Computed values

(112̄1)-oriented Ir₃LaNi₂ surface (P6/mmm), spin polarisation off | GGA-PBEsol | WF 4.47 eV
(111)-oriented BPd₆Th₂ surface (Fm3̄m) | r²SCAN | WF 3.87 eV
(0001)-oriented BScTl surface (R3̄m) | r²SCAN | WF 4.44 eV
Cr2C (Pnnm), (011) surface | r²SCAN | WF 4.20 eV
(011̄3)-oriented AuRb₂ surface (P3̄m1) | r2SCAN+rVV10 | WF 2.03 eV
(110)-oriented PdRaSi surface (P2₁3) | GGA-PBEsol | WF 2.26 eV
(112)-oriented CoGaNb₄ surface (P4/mcc), spin polarisation off | r²SCAN | WF 4.20 eV
(112̄1)-oriented Co₃NdSi₂ surface (P6/mmm), spin polarisation off | r²SCAN | WF 4.02 eV
(0001)-oriented C₂Sb₂TaTi₂ surface (R3̄m) | r²SCAN | WF 4.65 eV
NiPtBe2 (Fm-3m), (111) surface, no spin | r²SCAN | WF 4.78 eV
Lu3Ru2In (Cmcm), (132) surface | r2SCAN+rVV10 | WF 3.83 eV
(100)-oriented OSn₂ surface (Ibam) | r²SCAN | WF 4.18 eV